First-principles data

a-Al2O3 on a-InGa3Zn2O8, O atom (bonded to 3 Ga at 1.83 to 1.93 Å; 6.1 Å into the amorphous InGa3Zn2O8 from the interface) in a stack | PBEsol ΔSCF on HSE06 geometries (remark: atoms' shifts narrowly missed their lab check; one small model of the interface) | core-level shift (CLS) of O 1s from its mean binding energy at interior sites of the amorphous InGa3Zn2O8: 0.45 eV | O 1s BE shift due to initial-state effects, relative to the average BE inside the a-InGa3Zn2O8 layer: 0.23 eV | final-state screening component of the O 1s XPS shift from the mean line in the bulk-like region of the amorphous InGa3Zn2O8: 0.22 eV
a-HfO2/1L-MoS2 heterostructure, O atom (bonded to 1 O at 1.44 Å and 3 Hf at 2.29 to 2.32 Å; 1.4 Å from the defect's centre; 3.2 Å into the amorphous HfO2 from the interface) at an O dangling bond (backed by one Hf) (charge +1; 2.4 Å into the amorphous HfO2 from the interface) in a stack | r²SCAN ΔSCF on HSE06+D3(BJ) geometries (remark: atoms' shifts narrowly missed their lab check; one small model of the interface; atoms move off their sites) | O 1s binding energy shift relative to the average inside the defect-free amorphous HfO2: 2.72 eV
amorphous In-Ga-Zn oxide (In:Ga:Zn = 5:1:6), O atom (neighbours Zn at 1.92 Å (which has 4 O), Zn at 1.99 Å (3 O), Zn at 2.09 Å (4 O); H at 2.29 Å; 1.69 Å from the defect) at an O vacancy holding one H (charge -1; as H on metal; the missing O was bonded to 1 In, 1 Ga and 2 Zn; nearest metals Zn at 1.9 Å, Ga at 1.9 Å, In at 2.2 Å, Zn at 2.3 Å and Zn at 3.4 Å) | LAK ΔSCF on r²SCAN geometries (remark: not checked against measurements; a learned potential made the glass; it may ionize in a larger cell; metals trap two of the electrons, and in HSE06 such forms are almost never as stable as charge +1; without the cell's charged background, about 0.2 eV higher per unit of positive charge) | ΔBE(O 1s) relative to the O mean in the defect-free film: -1.40 eV
amorphous indium gallium zinc oxide with an atomic ratio of In:Ga:Zn = 5:1:3, hydroxyl's O at an O vacancy holding two H (charge +2) | r²SCAN ΔSCF (remark: a learned potential made the glass; without the cell's charged background, about 0.2 eV higher per unit of positive charge; some sites include a lasting rearrangement of the glass) | ΔEB(O 1s) relative to the O average in the defect-free film (mean of 4 sites): 1.42 eV | shift in O 1s core-electron binding energy (ΔCEBE) from the O average of the film without defects, minimum of 4 sites: 0.97 eV | O 1s chemical shift with respect to the average O 1s binding energy in the defect-free film, highest of 4 sites: 1.66 eV
amorphous indium gallium zinc oxide with an atomic ratio of In:Ga:Zn = 2:3:1, O atom (neighbours Ga at 1.87 Å (which has 5 O), Ga at 1.87 Å (4 O), In at 2.14 Å (6 O); 2.33 Å from the defect) at interstitial H (charge -1; as H on metal; nearest metals In at 1.8 Å, Ga at 1.8 Å, Zn at 2.8 Å, Ga at 3.0 Å and In at 3.1 Å) | HSE06 ΔSCF on r²SCAN geometries (remark: not checked against measurements; a learned potential made the glass; usually not the lowest form at this charge; without the cell's charged background, about 0.2 eV higher per unit of positive charge) | ΔBE(O 1s) relative to the O mean in the defect-free film: -0.56 eV
a-HfO2 on a-In3GaZn2O8, O atom (bonded to 1 H at 0.98 Å, 1 Ga at 1.93 Å and 1 In at 2.24 Å; bonded to the added H; 6.1 Å into the amorphous In3GaZn2O8 from the interface) at Sn on In's site with added H (charge +2; 4.4 Å into the amorphous In3GaZn2O8 from the interface) in a stack | r²SCAN ΔSCF on HSE06 geometries (remark: atoms' shifts narrowly missed their lab check; one small model of the interface) | O 1s CLS vs. the same atom with the defect absent: 2.59 eV
SiO2/relaxed Si0.5Ge0.5(001), O atom (bonded to 2 Si at 1.62 to 1.63 Å with an angle of 148°; 4.8 Å into the amorphous SiO2 from the interface) in a stack | HSE06 ΔSCF (remark: atoms' shifts narrowly missed their lab check; one small model of the interface; the alloy is an ordered stand-in) | core-level shift (CLS) of O 1s from its mean binding energy at interior sites of the amorphous SiO2: 0.05 eV
m-HfO2(010) between two W(110) contacts (5.6 extra O/nm²), O atom (bonded to 2 Hf at 1.99 Å with an angle of 109°; 2.0 Å from the defect's centre; 1.8 Å into the monoclinic HfO2(010) from the electrode's outer plane) at a W vacancy (in the electrode's outer plane) in a stack | PBEsol ΔSCF on r²SCAN geometries (remark: atoms' shifts narrowly missed their lab check; one small model of the interface) | O 1s CLS vs. the same atom with the defect absent: -0.67 eV | initial-state contribution to the O 1s core-level shift relative to the same atom without the defect: -0.80 eV | contribution of final-state screening to the oxygen 1s XPS shift compared with the same atom without the defect: 0.13 eV